amorphous mixed oxide of indium, gallium and zinc in the atomic proportions 1:3:6, Zn atom (bonded to 4 O at 1.97 to 2.04 Å), defect-free, melt-quenched sample 3 | r²SCAN with semicore states (remark: such values missed their lab check; a learned potential made the glass) | ⁶⁷Zn NQCC (C_Q): 18.5 MHz